Calculated properties

[rev-vdW-DF2//r²SCAN+rVV10] amorphous SiO2 surface with an OH density of 4.1 nm⁻², (2,4-dimethylpentadienyl)(ethylcyclopentadienyl)ruthenium adsorbed on a full inhibitor layer of (dimethylamino)trimethylsilane (bound by SiMe3(NMe2) + H* → SiC3H9* + C2H7N; 2.8 per nm²), less one molecule per cell,, 1.45 nm² cell (remark: not checked against measurements; one patch of a glass that a learned potential made; the slab has a lower form): adsorption energy for molecular (undissociated) adsorption, negative if favourable = -0.71 eV